When the (010) surface of LaYO₃ (C2/m, No. 12) (3.8 Å film) is calculated with HSE06@PBE, the electron affinity χ is 1.2 eV. When the (112̄0) surface of GaAl₃N₃P (P3m1, No. 156) (5.0 Å film) is calculated with DFT-r2SCAN, the electron affinity χ is 3.8 eV. When the (100) surface of SnGeO₄ (P4̄2₁m, No. 113) (9.2 Å film) is calculated with DFT-PBE, the electron affinity χ is 6.3 eV. When a nanosheet of Ga₃P₃H₂ (R3m, No. 160) (2 layers) is calculated with optB88-vdW (remark: doubtful), the electron affinity χ is 2.5 eV. We ran PBE+D3(BJ) on the (112̄0) surface of Si₃C (P3m1, No. 156) (6.8 Å film) and found that its electron affinity χ is 4.6 eV. When the (101̄0) surface of Ge₃Si (P6₃mc, No. 186) (7.0 Å film, hydrogen-capped) is calculated with DFT-PBE, the electron affinity χ is 3.6 eV. When a thin film exposing the (110) face of SrTe (about 9 Å thick, with Pb for the outermost Sr) is calculated with DFT-PBE, the electron affinity χ is 4.2 eV. When the (112̄0) surface of InGaPAs (P3m1, No. 156) (4.1 Å film) is calculated with HSE06@PBE, the electron affinity χ is 3.4 eV. We ran HSE06@PBE on the (001) surface of BaSiN₂ (Cmce, No. 64) (7.6 Å film) and found that its electron affinity χ is 1.1 eV. We ran DFT-PBEsol on the (110) surface of NaC (I4₁/acd, No. 142) (9.5 Å film) and found that its electron affinity χ is 1.6 eV. We ran PBE+D3(BJ) on a nanosheet of InS (C2/m, No. 12) (1 layer) and found that its electron affinity χ is 3.7 eV. We ran DFT-r2SCAN on the (010) surface of Na₃PN₂O₆ (Imm2, No. 44) (5.2 Å film) and found that its electron affinity χ is 2.4 eV. We ran HSE06@PBE on the (100) surface of NaLaCd₄P₄ (P2/m, No. 10) (14.0 Å film) and found that its electron affinity χ is 3.0 eV. When the (100) surface of Al₅N₃As₂ (I4̄m2, No. 119) (7.1 Å film) is calculated with vdW-DF, the electron affinity χ is 3.8 eV. When the (100) surface of MgZn₅O₆ (C2, No. 5) (4.8 Å film) is calculated with PBE+D3(BJ), the electron affinity χ is 4.1 eV. When the (112̄0) surface of AlHfN₂F (P6̄m2, No. 187) (6.6 Å film) is calculated with DFT-PBE, the electron affinity χ is 4.2 eV. When a nanosheet of Sn₃Se₂S₄ is calculated with DFT-r2SCAN, the electron affinity χ is 5.3 eV. We ran BLYP on the (001) surface of LaAsO₃ (P2₁/m, No. 11) (18.2 Å film) and found that its electron affinity χ is 1.9 eV. When the (001) surface of diamond cubic Si (17.8 Å film, hydrogen-capped) is calculated with optB88-vdW, the electron affinity χ is 3.9 eV. We ran DFT-HSE06 on the (101̄0) surface of Na3As-type Li₃P (7.3 Å film) and found that its electron affinity χ is 3.1 eV. When the (110) surface of NaS₂ (I4̄2d, No. 122) (10.3 Å film) is calculated with HSE06@PBE, the electron affinity χ is 3.2 eV. We ran HSE06@PBE on the (110) surface of chalcopyrite AgAlTe₂ (13.2 Å film) and found that its electron affinity χ is 3.7 eV. We ran DFT-PBE on the (112̄0) surface of Al₅PAs₃Sb (R3m, No. 160) (8.1 Å film) and found that its electron affinity χ is 4.3 eV. When a nanosheet of PbSnBr₆ (R3, No. 146) (2 layers) is calculated with HSEsol (remark: doubtful), the electron affinity χ is 5.3 eV. We ran RPBE on the (001) surface of ScAlO₃ (C2/m, No. 12) (6.4 Å film) and found that its electron affinity χ is 2.1 eV. We ran HSE06@PBE on a nanosheet of SnPtS₄ (P2/m, No. 10) (3 layers) and found that its electron affinity χ is 4.7 eV. When the (11-20) surface of MgZnO2 (P3m1) (4.9 Å film) is calculated with PBE+D3(BJ), the electron affinity χ is 3.5 eV. When a sheet of Sn2PtS2Se4 (Cm) (2 layers) is calculated with PBE+D3(BJ) (remark: doubtful), the electron affinity χ is 4.9 eV. We ran DFT-r2SCAN on the (11-20) surface of PbS (P63mc) (4.1 Å film) and found that its electron affinity χ is 2.9 eV. As measured, PbS (Fm-3m) has an electron affinity of 4.6 eV (300 K). When the (001) surface of NaReO4 (I41/a) (5.8 Å film) is calculated with optB88-vdW, the electron affinity χ is 4.6 eV. We ran LAK on a nanosheet of MoS₂ and found that its electron affinity χ is 4.2 eV. When the (110) surface of cubic SrF₂ (Fm3̄m, No. 225) (16.3 Å film) is calculated with DFT-PBEsol, the electron affinity χ is 0.9 eV.